aqueous [BiBr(H2O)7]²⁺, dodecahedral, singlet by ωB97M-V/SMD//B3LYP-D4 with no outer waters -> intrinsic atomic orbital partial charge on bismuth 1.68 e, Knizia IAO charge on the ligated Br atom -0.56 e, average IAO charge per water ligand 0.13 e, maximum hydrogen IAO charge 0.434 e